{"formula": "(O2)PdF5", "sg": "P1, triclinic", "case": "(013) surface, terminated by F (out of (O2)PdF5), with PdF4 (out of (O2)PdF5) and (O2)PdF5 beneath", "xc": "r²SCAN+rVV10", "remark": "The work function lies outside the usual range, so it may be wrong", "work function Φ [eV]": 9.68}
{"formula": "Fe3CoAl4", "sg": "P4/mmm, tetragonal", "case": "(001) surface, Al-terminated, with Fe, Al, Fe, Al and Co beneath", "xc": "r2SCAN meta-GGA", "work function Φ [eV]": 4.36}
{"formula": "B2 LaMg", "case": "(111) surface, terminated by half a plane of Mg, with La beneath", "xc": "r2SCAN meta-GGA", "work function Φ [eV]": 2.81}
{"formula": "Sc3AgZn2", "sg": "P4/mmm", "case": "(001) surface, ending in Sc over Zn", "xc": "r2SCAN meta-GGA", "work function Φ [eV]": 3.29}